DFT results

Compound, Symmetry, Functional, Remark, net magnetic moment μ [μB per atom]
La3NbO18Si6, #1, r²SCAN, -, 0.07
Lu24Cu23ScO72, P-1, r2SCAN+U, -, 0.00
Ca2RhZn3, #166, r²SCAN, -, 0.00
Cu2PrSi2, #139, r²SCAN, 4f moments left out, 0.00
GaIr2, #62, r2SCANh, -, 0.00
Sc4As3S, Cmmm, r²SCAN, -, 0.00
Pd23Sb12Te12Zn, #146, r²SCAN, -, 0.00
BFe3Ga, #12, r²SCAN, -, 0.00